{"compound": "Pd2Au3Sn2", "space_group": "C2/m, No. 12", "method": "r²SCAN", "worst-axis resistivity scaling figure of merit ρ0 × λ [×10⁻¹⁶ Ω m²]": 17.6}
{"compound": "Ca2Ru3Ir2B4", "space_group": "Fmmm", "method": "r²SCAN", "hyperbolic bandwidth [eV]": 0.00, "average interband dielectric loss factor ε″ over the 800–2500 nm band": 37}
{"compound": "Cs2(UO2)2(SeO4)3", "space_group": "P-421m", "method": "r²SCAN", "formation energy from the elements [eV per atom]": -1.88}
{"compound": "C14H8CuN8", "space_group": "Cc, No. 9", "method": "r²SCAN+rVV10", "1s-projected electron count per H site in the occupied bands": 0.7, "hydrogen 1s band centre (filled states only, valence band top at zero) [eV]": -6.13}
{"compound": "CaYCuTeSe2", "space_group": "Cmcm, No. 63", "method": "r²SCAN+rVV10", "hole effective mass along the a axis [m_e]": 0.22, "mh* (∥ c) [m_e]": 1.1}
{"compound": "barium cadmium diphosphate", "space_group": "P-1, No. 2", "method": "r²SCAN", "44 component of the elastic stiffness tensor in Voigt notation [GPa]": 25.9, "55 component of the elastic stiffness tensor in Voigt notation [GPa]": 27.4, "66 component of the elastic stiffness tensor in Voigt notation [GPa]": 21.0, "14 component of the elastic stiffness tensor in Voigt notation [GPa]": 2.2, "15 component of the elastic stiffness tensor in Voigt notation [GPa]": -4.2, "16 component of the elastic stiffness tensor in Voigt notation [GPa]": -6.4}
{"compound": "SrPt2SnSb", "space_group": "P21/m, No. 11", "method": "r²SCAN", "interband contribution to ε2 at 0.5 eV": 38, "interband contribution to ε2 at 0.75 eV": 44, "interband contribution to ε2 at 1 eV": 42, "interband contribution to ε2 at 1.25 eV": 27, "interband contribution to ε2 at 1.5 eV": 23, "interband contribution to ε2 at 2 eV": 14}
{"compound": "Sc3InCN", "space_group": "P-3m1", "method": "r²SCAN", "interband contribution to ε2 at 0.5 eV": 58, "interband contribution to ε2 at 0.75 eV": 20, "interband contribution to ε2 at 1 eV": 15, "interband contribution to ε2 at 1.25 eV": 13, "interband contribution to ε2 at 1.5 eV": 13, "interband contribution to ε2 at 2 eV": 12}
{"compound": "MnPt3Ga2", "space_group": "C2/m", "method": "r²SCAN", "Mn-site μ_spin magnitude (incl. SOC) [μ_B]": 3.98}
{"compound": "LaAu2As2", "space_group": "I4/mmm", "method": "r²SCAN", "electric field gradient Vzz at La [×10²¹ V/m²]": 4.55, "asymmetry parameter of the electric field gradient at La": 0.00, "absolute value of the nuclear quadrupole coupling constant of lanthanum [MHz]": 22.7, "highest La NQR frequency [MHz]": 4.86, "electric field gradient Vzz at As [×10²¹ V/m²]": 17.2, "asymmetry parameter of the electric field gradient at As": 0.00}
{"compound": "AcHCl2", "space_group": "P21/m", "method": "r²SCAN", "volume [Å^3/atom]": 24.3}
{"compound": "Cs2Au2Cd3", "space_group": "C2/m, No. 12", "method": "r²SCAN", "reflectance (λ = 450 nm) [%]": 55, "reflectance (λ = 550 nm) [%]": 53, "reflectance (λ = 633 nm) [%]": 59, "reflectance (λ = 650 nm) [%]": 59}
{"compound": "TmTl3", "space_group": "Pm-3m", "method": "r²SCAN", "nearest-neighbour bond length d(Tm–Tl) [Å]": 3.32}
{"compound": "Y3Co2", "space_group": "Pnnm, No. 58", "method": "r²SCAN", "mass per unit volume [g/cm3]": 5.50, "experiment": "density 5.58 g/cm³ (single crystal, X-ray density, X-ray diffraction)"}
{"compound": "C26H34N4", "space_group": "P-1", "method": "r²SCAN+rVV10", "electron density-of-states effective mass [m_e]": 3.6, "conduction band effective density of states Nc at room temperature [cm⁻³]": 1.7e+20, "ΔE to next CB [eV]": 1.57, "effective mass of holes [m_e]": 2.1, "density of states effective mass of holes [m_e]": 2.6, "valence band effective density of states Nv at room temperature [cm⁻³]": 1e+20}
{"compound": "TiMn2Pd8", "space_group": "C2/m, No. 12", "method": "r²SCAN", "formation energy from the elements [eV per atom]": -0.46}
{"compound": "gold", "space_group": "I4/mmm, No. 139", "method": "r²SCAN", "hyperbolic bandwidth [eV]": 0.00, "average interband dielectric loss factor ε″ over the 800–2500 nm band": 0.00}
{"compound": "Mg3Ir3Ga2B", "space_group": "P-62m", "method": "r²SCAN", "absolute value of the nuclear quadrupole coupling constant of gallium [MHz]": 56.1, "highest Ga NQR frequency [MHz]": 28.0, "electric field gradient Vzz at B [×10²¹ V/m²]": -0.50, "asymmetry parameter of the electric field gradient at B": 0.00, "absolute value of the nuclear quadrupole coupling constant of boron [MHz]": 0.491, "highest B NQR frequency [MHz]": 0.246}
{"compound": "Co3GaSn5", "space_group": "C2/m, No. 12", "method": "r²SCAN", "average QTAIM atomic volume of Co [Å^3]": 15.0, "average QTAIM atomic volume of Ga [Å^3]": 19.0, "average QTAIM atomic volume of Sn [Å^3]": 24.3}
{"compound": "CsTlSiSe3", "space_group": "P-1", "method": "r²SCAN+rVV10 shifted to the HSE06 gap", "n(0)": 2.34, "electronic contribution to the dielectric constant": 5.49, "RI at 589 nm": 2.52, "Δn (long-wavelength limit)": 0.202, "Δn at 589 nm": 0.249, "Vd": 9.1}
{"compound": "Y2ZrPt9", "space_group": "P4/mmm", "method": "r²SCAN", "shear modulus [GPa]": 85.5, "E [GPa]": 225, "negative ratio of transverse to axial strain": 0.31, "mass per unit volume [g/cm3]": 16.6, "B [GPa]": 201, "A^U": 0.31}
{"compound": "Sr2Ir5B4", "space_group": "Fmmm", "method": "r²SCAN", "44 component of the elastic stiffness tensor in Voigt notation [GPa]": 100, "55 component of the elastic stiffness tensor in Voigt notation [GPa]": 101, "66 component of the elastic stiffness tensor in Voigt notation [GPa]": 94.9}
{"compound": "Y8PtCu2", "space_group": "C2/m, No. 12", "method": "r²SCAN", "magnetization M [μB/atom]": 0.06}
{"compound": "Sc4NbRu5", "space_group": "P4/mmm, No. 123", "method": "r²SCAN", "wavelength of the dip in R(λ) [nm]": 580, "reflectivity at the dip wavelength [%]": 46}
{"compound": "Y5AgAl4", "space_group": "P4/mmm, No. 123", "method": "r²SCAN", "hyperbolic bandwidth [eV]": 0.00, "average interband dielectric loss factor ε″ over the 800–2500 nm band": 28}
{"compound": "SrLaGa4", "space_group": "P6/mmm, No. 191", "method": "r²SCAN", "Sr-4d N(EF) per eV per Sr atom": 0.22, "La-5d N(EF) per eV per La atom": 0.54, "La-4f N(EF) per eV per La atom": 0.053, "Ga-4s N(EF) per eV per Ga atom": 0.004, "Ga-4p N(EF) per eV per Ga atom": 0.19}
{"compound": "Y5Ru4Pt", "space_group": "P4/mmm, No. 123", "method": "r²SCAN", "remark": "metallic, and in good metals electrons carry most of the heat", "Pugh's ratio B/G": 2.40, "P-wave velocity VP [km s⁻¹]": 4.62, "vt [km s⁻¹]": 2.39, "mean sound velocity vm [km s⁻¹]": 2.68, "Debye characteristic temperature [K]": 295, "κph,min [W m⁻¹ K⁻¹]": 0.72}
{"compound": "Au6Bi5", "space_group": "Cmmm, No. 65", "method": "r²SCAN", "total DOS at the Fermi energy calculated with SOC [per eV per atom]": 0.44}
{"compound": "Hf3Co4Ge2Si2", "space_group": "Immm, No. 71", "method": "r²SCAN", "nearest-neighbour bond length d(Co–Si) [Å]": 2.33, "nearest-neighbour bond length d(Co–Ge) [Å]": 2.37, "nearest-neighbour bond length d(Hf–Ge) [Å]": 2.70, "nearest-neighbour bond length d(Hf–Si) [Å]": 2.72}
{"compound": "TiCo10B3", "space_group": "Fm-3m, No. 225", "method": "r²SCAN", "Ti magnetic moment [μ_B]": -0.41, "B magnetic moment [μ_B]": -0.10}
{"compound": "CsYPuI6", "space_group": "P312", "method": "r²SCAN+U", "nearest-neighbour bond length d(Y–I) [Å]": 3.05, "nearest-neighbour bond length d(Pu–I) [Å]": 3.23, "nearest-neighbour bond length d(Cs–I) [Å]": 3.87}
{"compound": "Ca2AcUO6", "space_group": "R3", "method": "r²SCAN+U", "theoretical direct gap Eg^dir [eV]": 2.71, "theoretical band gap in the presence of spin-orbit coupling [eV]": 2.39}